Within r2SCAN meta-GGA, ordered Mg$_{0.25}$Zn$_{0.75}$O [No. 31] is found to have an electron density-of-states effective mass of 0.26 m_e, a hole density-of-states effective mass of 3.65 m_e, a smallest vertical gap to the next band up among states near the conduction band edge of 4.16 eV, a lightest principal electron mass of 0.27 m_e, an electron effective mass in the heaviest direction of 0.27 m_e and a magnitude of the exchange splitting of the conduction band edge of 0.00 eV.
thortveitite-type magnesium diarsenate was studied in a calculation of effective masses (r2SCAN on HSE06's structure, without spin-orbit coupling), where its electron density-of-states effective mass equals 0.42 m_e, its hole density-of-states effective mass equals 3.22 m_e, its ⟨m$_h$*⟩ equals 2.31 m_e, its smallest vertical gap to the next band up among states near the conduction band edge equals 3.43 eV, its lightest principal electron mass equals 0.38 m_e and its electron effective mass in the heaviest direction equals 0.47 m_e.